Simulation summary

ZrTiSn in P-62m
functional: r²SCAN
shear modulus: 54.9 GPa
Young's modulus: 142 GPa
Poisson ratio: 0.30
density: 6.83 g/cm³
hydrostatic bulk modulus: 117 GPa
universal anisotropy index: 0.93

Na$_2$CuSi$_4$O$_{10}$ in P-1, no. 2
functional: r²SCAN
shear modulus: 37.5 GPa
Young's modulus: 92.5 GPa
Poisson ratio: 0.23
density: 2.97 g/cm³
hydrostatic bulk modulus: 47.3 GPa
universal anisotropy index: 1.8
experiment: density 2.9 g/cm³ (litidionite type, triclinic, single crystal)

ScZr$_2$Ru in Immm, no. 71
functional: r²SCAN
shear modulus: 61.7 GPa
Young's modulus: 155 GPa
Poisson ratio: 0.26
density: 6.70 g/cm³
hydrostatic bulk modulus: 107 GPa
universal anisotropy index: 0.22

Y$_6$FeGe$_2$ in P-62m, no. 189
functional: r²SCAN
shear modulus: 38.3 GPa
Young's modulus: 95.5 GPa
Poisson ratio: 0.25
density: 5.28 g/cm³
hydrostatic bulk modulus: 62.5 GPa
universal anisotropy index: 0.54

La$_2$Pt$_3$AgGa$_4$ in P-4m2, no. 115
functional: r²SCAN
shear modulus: 24.0 GPa
Young's modulus: 67.5 GPa
Poisson ratio: 0.40
density: 10.4 g/cm³
hydrostatic bulk modulus: 117 GPa
universal anisotropy index: 2.2

Nb2Cu3Zn in P63/mmc
functional: r²SCAN
shear modulus: 79.0 GPa
Young's modulus: 206 GPa
Poisson ratio: 0.30
density: 8.79 g/cm³
hydrostatic bulk modulus: 173 GPa
universal anisotropy index: 0.01

AgAuF5 in C2/c
functional: r²SCAN+rVV10
shear modulus: 12.2 GPa
Young's modulus: 32.9 GPa
Poisson ratio: 0.35
density: 7.15 g/cm³
hydrostatic bulk modulus: 24.4 GPa
universal anisotropy index: 9.2

Al4B6O15 in R3
functional: r²SCAN
shear modulus: 80.2 GPa
Young's modulus: 195 GPa
Poisson ratio: 0.21
density: 2.80 g/cm³
hydrostatic bulk modulus: 103 GPa
universal anisotropy index: 1.0

schmitterite (uranyl tellurite) in Pbcm, no. 57
functional: r²SCAN+rVV10
shear modulus: 31.3 GPa
Young's modulus: 76.1 GPa
Poisson ratio: 0.22
density: 7.13 g/cm³
hydrostatic bulk modulus: 36.6 GPa
universal anisotropy index: 3.3
experiment: density 6.878 g/cm³ (schmitterite)

Ta$_4$Mn in I4/m, no. 87
functional: r²SCAN
shear modulus: 68.9 GPa
Young's modulus: 187 GPa
Poisson ratio: 0.36
density: 15.6 g/cm³
hydrostatic bulk modulus: 217 GPa
universal anisotropy index: 0.05

La$_4$CuTe$_3$ in Cmmm, no. 65
functional: r²SCAN+rVV10
shear modulus: 25.5 GPa
Young's modulus: 66.7 GPa
Poisson ratio: 0.31
density: 6.41 g/cm³
hydrostatic bulk modulus: 57.2 GPa
universal anisotropy index: 2.0

CaYMg$_2$Au$_4$ in P4/mmm, no. 123
functional: r²SCAN
shear modulus: 15.2 GPa
Young's modulus: 42.8 GPa
Poisson ratio: 0.41
density: 9.71 g/cm³
hydrostatic bulk modulus: 76.1 GPa
universal anisotropy index: 0.31

Pd$_3$Pt$_2$Ga$_2$ in C2/m, no. 12
functional: r²SCAN
shear modulus: 34.4 GPa
Young's modulus: 97.1 GPa
Poisson ratio: 0.41
density: 13.5 g/cm³
hydrostatic bulk modulus: 176 GPa
universal anisotropy index: 4.9

MgGa$_2$VO$_6$ in P1, no. 1
functional: r²SCAN+U
shear modulus: 92.0 GPa
Young's modulus: 239 GPa
Poisson ratio: 0.30
density: 5.25 g/cm³
hydrostatic bulk modulus: 198 GPa
universal anisotropy index: 0.36

NiPtF$_6$ in P-31c, no. 163
functional: r²SCAN+U
shear modulus: 34.1 GPa
Young's modulus: 87.1 GPa
Poisson ratio: 0.28
density: 6.51 g/cm³
hydrostatic bulk modulus: 64.4 GPa
universal anisotropy index: 0.67
experiment: NiPtF6 (LiSbF6 type, R-3): density 6.35 g/cm³ (powder)

Y$_2$Ni$_2$Ga in C2/c, no. 15
functional: r²SCAN
shear modulus: 36.3 GPa
Young's modulus: 96.8 GPa
Poisson ratio: 0.33
density: 6.60 g/cm³
hydrostatic bulk modulus: 96.4 GPa
universal anisotropy index: 0.21

phenakite-type lithium selenate
functional: r²SCAN
shear modulus: 20.7 GPa
Young's modulus: 54.7 GPa
Poisson ratio: 0.32
density: 2.99 g/cm³
hydrostatic bulk modulus: 51.1 GPa
universal anisotropy index: 0.45

Ba3Bi2(PO4)4 in C2/c
functional: r²SCAN
shear modulus: 26.6 GPa
Young's modulus: 69.4 GPa
Poisson ratio: 0.31
density: 5.43 g/cm³
hydrostatic bulk modulus: 55.3 GPa
universal anisotropy index: 1.2

BiReO$_4$ in Cmcm, no. 63
functional: r²SCAN
shear modulus: 69.3 GPa
Young's modulus: 180 GPa
Poisson ratio: 0.30
density: 9.57 g/cm³
hydrostatic bulk modulus: 138 GPa
universal anisotropy index: 1.3

CaNi$_2$TeO$_6$ in R3, no. 146
functional: r²SCAN+U
shear modulus: 70.6 GPa
Young's modulus: 184 GPa
Poisson ratio: 0.30
density: 5.52 g/cm³
hydrostatic bulk modulus: 153 GPa
universal anisotropy index: 0.18

Sr$_2$RhIrGa$_4$ in Amm2, no. 38
functional: r²SCAN
shear modulus: 30.4 GPa
Young's modulus: 78.8 GPa
Poisson ratio: 0.29
density: 7.28 g/cm³
hydrostatic bulk modulus: 60.7 GPa
universal anisotropy index: 1.1

BiZrTaO$_6$ in P-31c, no. 163
functional: r²SCAN
shear modulus: 68.3 GPa
Young's modulus: 177 GPa
Poisson ratio: 0.30
density: 7.71 g/cm³
hydrostatic bulk modulus: 136 GPa
universal anisotropy index: 0.66

La$_4$Ni$_3$Ag in Pmm2, no. 25
functional: r²SCAN
shear modulus: 13.6 GPa
Young's modulus: 37.7 GPa
Poisson ratio: 0.38
density: 7.19 g/cm³
hydrostatic bulk modulus: 54.0 GPa
universal anisotropy index: 0.52

PdPt$_4$Ag$_4$ in I4/mmm, no. 139
functional: r²SCAN
shear modulus: 50.9 GPa
Young's modulus: 139 GPa
Poisson ratio: 0.36
density: 15.2 g/cm³
hydrostatic bulk modulus: 168 GPa
universal anisotropy index: 1.1